At the HSE level, an ordinary Si-Si bond with an additional oxygen atom close to the interface between SiO2 and Si0.75Ge0.25(001) coherently strained to Si (1.6 Å into the Si0.75Ge0.25 from interface 1) (remark: one site in one model; not checked against measurements) shows an energy gain on capture of a free O atom (positive if bound) without change of the charge state 0 of 7.01 eV, a binding energy with respect to free atomic oxygen (positive if favorable) for a Fermi level at the Si0.75Ge0.25 valence band edge of 7.01 eV, an O binding energy relative to the gas-phase atom (positive when bound, E_F midway between the VBM and CBM of Si0.75Ge0.25) of 7.01 eV and an energy released on binding a free O atom with the Fermi level at the bottom of the Si0.75Ge0.25 conduction band of 7.01 eV.